DFT results

Calculations on a neutral Cu vacancy (site 2 of 3) in AuCu5 (Cmmm) (36-atom cell) with r2SCAN+SOC yield a DOS near E$_{F}$ (about ±0.4 eV) of 0.286 states/eV per atom.
Calculations on a Pb$_\text{In}$ center in tetragonal Au$_{5}$In (No. 123) (substitution level 1/4) with GGA-PBEsol yield a DOS near E$_{F}$ (about ±0.4 eV) of 0.330 states/eV per atom.